Calculated properties

Formula; Symmetry; Method; Remark; Result
Cs2PtS2; Immm; OFR2; -; direction-averaged hole mass mh (harmonic mean) 1.102 m₀
Li2Cd2PAs; R3m; DFT (LDA); -; direction-averaged hole mass mh (harmonic mean) 0.087 m₀
perovskite KZnF3; Pm-3m; DFT-PBEsol; doubtful; direction-averaged hole mass mh (harmonic mean) 1.085 m₀
Cd3Hg2ZnS6; P3m1; MS0; -; direction-averaged hole mass mh (harmonic mean) 0.280 m₀
ScCuSe2; Pnma; DFT-r2SCAN; -; direction-averaged hole mass mh (harmonic mean) 0.368 m₀
KNaLiVTe4; I-4; WC; -; direction-averaged hole mass mh (harmonic mean) 0.478 m₀
Ba2CaB2Se5S; P1; DFT-r2SCAN; -; "direction-averaged hole mass mh (harmonic mean) 0.671 m₀; maximum zone-centre vibrational frequency of the computational cell 815.8 cm-1; mixing enthalpy with respect to C2/m Ba2CaB2S6 and C2/m Ba2CaB2Se6 1.540 meV atom⁻¹"
ordered Sr0.5Ca1.5GeO4; Pm; DFT-PBEsol; -; "direction-averaged hole mass mh (harmonic mean) 2.191 m₀; isotropic shear modulus μ (Hill approximation) 68.35 GPa; modulus of elasticity (Hill average) 174.8 GPa; ν_VRH 0.279; vL (polycrystal) 6.885 km/s"
Ca3SnS4; P4/mmm; DFT-r2SCAN; -; direction-averaged hole mass mh (harmonic mean) 0.102 m₀
NaInSiO4; I-4; TASK; doubtful; direction-averaged hole mass mh (harmonic mean) 5.685 m₀
Ga2Al4InP7; Cm; DFT-PBEsol; -; "direction-averaged hole mass mh (harmonic mean) 0.369 m₀; isotropic shear modulus μ (Hill approximation) 45.17 GPa; modulus of elasticity (Hill average) 114.7 GPa; maximum zone-centre vibrational frequency of the computational cell 450.3 cm-1; mixing enthalpy with respect to Imm2 Ga2Al5P7 and Imm2 Ga2In5P7 2.991 meV atom⁻¹; ν_VRH 0.270"
Cs2Mg2Au2SeS3; Cm; DFT-r2SCAN; doubtful; direction-averaged hole mass mh (harmonic mean) 0.526 m₀
Na3Li3H4At2; C222; DFT-r2SCAN; -; "direction-averaged hole mass mh (harmonic mean) 0.766 m₀; maximum zone-centre vibrational frequency of the computational cell 874.1 cm-1; mixing enthalpy with respect to I4/mmm Na3H2At and I4/mmm Li3H2At 0.097 meV atom⁻¹"
Cd3Zn2S3Se2; R3m; DFT-PBEsol; -; "direction-averaged hole mass mh (harmonic mean) 0.247 m₀; isotropic shear modulus μ (Hill approximation) 20.95 GPa; modulus of elasticity (Hill average) 56.56 GPa; elastic stiffness c11 95.38 GPa; elastic stiffness c12 47.45 GPa"
ordered Mg0.5Cd0.25Hg0.25Te; I-4; DFT-r2SCAN; -; direction-averaged hole mass mh (harmonic mean) 0.311 m₀
Al2Se5; I4/m; r²SCAN+D4; -; direction-averaged hole mass mh (harmonic mean) 0.843 m₀